First-principles data

We ran r²SCAN on a neutral In-on-Te antisite in Pd7InBi2Te2 (space group I4/mmm) (24-atom cell, from the pure elements) and found that its formation energy is -0.08 eV. We ran r²SCAN on a neutral Cu-on-Ge antisite defect (CuGe) in Au8CuGe2 (space group C2/m) (supercell size: 33 atoms, reference: pure elements) (remark: doubtful) and found that its formation energy is -0.49 eV. We ran GGA-PBEsol on a neutral Y vacancy in YNi5B2 (space group Immm) (32-atom cell, from the pure elements) and found that its formation energy is 4.84 eV. We ran SG4 on a neutral Se vacancy (VSe) in BaAl2Se2Te2 (space group Cccm) (supercell size: 28 atoms, reference: pure elements) and found that its formation energy is 3.03 eV. We ran HSE on neutral O at an interstitial site (O_{i}) in Cs2Li4AsSb (space group Pmm2) (supercell size: 32 atoms, reference: pure elements) (remark: doubtful: it includes the strain energy of another functional's geometry) and found that its formation energy is -2.18 eV. When a neutral Zr-on-Sn antisite defect (ZrSn) in Ba2ZrSnO6 (space group Fm-3m) (supercell size: 40 atoms, reference: pure elements) is calculated with DFT-LDA (remark: doubtful: it includes the strain energy of another functional's geometry), the formation energy is -5.12 eV. We ran HSE on a neutral Ag vacancy (site 4 of 4) in Ag4Al3 (space group R3m) (28-atom cell, Al-rich) (remark: doubtful: it includes the strain energy of another functional's geometry) and found that its formation energy is 0.80 eV. We ran r2SCAN+D3(BJ)-ATM on a neutral Ba interstitial in Ba8RhPt3 (space group R-3m) (24-atom cell, from the pure elements) and found that its formation energy is 1.58 eV.